Calculated properties

Crystal; System; Method; Remark; Dipole moment change per cell upon adsorption (positive end outward = positive) [e Å]; ΔZPE for adsorption [eV]; Entropy of adsorption in the harmonic approximation at 250 °C and 1 bar [J/(mol K)]
Si(110), with one H on each top Si atom; SiHCl3 adsorbed, 1.25 nm² cell; r2SCAN+rVV10; -; 0.16; 0.01; -148
non-crystalline SiO2 with 4.1 surface OH groups per square nanometer; SiH3(NSi2H6) adsorbed, 1.45 nm² of surface per supercell; r2SCAN+rVV10; "one patch of a glass that a learned potential made; the slab has a lower form"; -0.03; 0.05; -177